DFT results

gas-phase ligand exchange MoH2Cp2 + Al(N(CH3)2)3 → MoH(N(CH3)2)Cp2 + AlH(N(CH3)2)2 by ωB97X-D3(BJ) -> Mo-N distance (new bond in the first product) 2.06 Å, Mo-N Mayer bond order (new bond in the first product) 0.84, Hirshfeld charge on the Mo in the first product 0.48 e, Al-H distance (new bond in the second product) 1.58 Å, Al-H Mayer bond order (new bond in the second product) 0.98, Hirshfeld charge on the Al in the second product 0.53 e